DFT results

compound; symmetry; case; theory; remark; result
Bi at the Cu Σ11 (332) symmetric tilt GB with [1-10] tilt axis (fcc); -; energetically preferred site, 1.20 nm² of boundary area per solute atom; DFT-r2SCAN; -; "d_min(Bi-Cu) at the Bi solute 2.65 angstrom; net Bader charge of the Bi solute 0.16 e; Voronoi cell volume of the Bi solute 15.1 Å³"
alpha-Al2O3; R-3c; complex of a substitutional Ge impurity at the Al site and an O vacancy (Ge_Al–V_O), overall spin moment 1 μB when the defect charge is -2, 0 μB when it is -3; DFT-HSE06; "the same atoms are lower as another defect; such energies were too low in their lab check"; "vertical electron photoionization energy of the defect in charge state -3 2.40 eV; vertical transition energy for radiative hole capture, initial charge state -3 5.71 eV"
reaction Ti(CH3CH(CH3)O)* → Ti(CH3CH(CH2)O)* + H* on Si/Ti-terminated C54-TiSi2(131) (axes a < b < c); -; -; r²SCAN+rVV10//rev-vdW-DF2; "the same calculation in rev-vdW-DF2 missed its lab check; the barrier may be too low, as DFT didn't follow the whole path"; E_TS − E_IS, with the adsorbed reactant as initial state 0.62 eV
hydroxylated monoclinic HfO2(-111), with 2.3 terminal OH and 2.3 bridging OH per nm²; -; band of the antisymmetric C-H stretch of CH3 bonded to C (3 modes per cell) at the reacting site after the step O-H* + AlEt3 → O-AlEt2* + C2H6, 1.3 nm² cell; r²SCAN+rVV10; "not checked against measurements; the product may have lower forms"; infrared intensity I_⊥ (per cell, field perpendicular to the surface plane) 68 km/mol